Simulation summary

formula; space group; theory; result
Ba3 Nb2 O7; I4/mmm; PBEsol+DMFT at 600 K, paramagnetic; "DMFT mass enhancement 1.28; DMFT electronic specific heat coefficient per formula unit 9.6 mJ/(mol K²); equal-time local moment from DMFT 1.49 μ_B; long-lived local magnetic moment (DMFT) 0.21 μ_B; Eg (DMFT, paramagnetic) 0.0 eV"
Nb1 O8 Ti3; P2/m; r²SCAN+DMFT at 600 K, paramagnetic; "DMFT mass enhancement 1.02; DMFT electronic specific heat coefficient per formula unit 16.6 mJ/(mol K²); largest DMFT instantaneous on-site magnetic moment (z component) 1.36 μ_B; largest long-lived local moment along one axis in paramagnetic DMFT 0.12 μ_B; Eg (DMFT, paramagnetic) 0.0 eV"
Ba1 Nb5 O8; P4/m; r²SCAN+DMFT at 600 K, paramagnetic; "DMFT mass enhancement 1.10; DMFT electronic specific heat coefficient per formula unit 4.9 mJ/(mol K²); equal-time local moment from DMFT 1.53 μ_B; long-lived local magnetic moment (DMFT) 0.07 μ_B; Eg (DMFT, paramagnetic) 0.0 eV"
O5 Ru2; Pbcm; r²SCAN+DMFT at 600 K, paramagnetic; "DMFT mass enhancement 1.27; DMFT electronic specific heat coefficient per formula unit 11.2 mJ/(mol K²); largest DMFT instantaneous on-site magnetic moment (z component) 1.68 μ_B; largest long-lived local moment along one axis in paramagnetic DMFT 0.29 μ_B; Eg (DMFT, paramagnetic) 0.0 eV"